(10$\bar{1}$2)-oriented Cu$_{4}$ScLa surface (space group #191) | r2SCAN meta-GGA (remark: on (10−12), C next to Sc, H to Cu and Sc) | barrier to splitting gaseous CH4 in r2SCAN 0.851 eV | barrier to splitting adsorbed CH4 in r2SCAN 1.02 eV | transition-state energy for splitting CH4 in r2SCAN 0.85 eV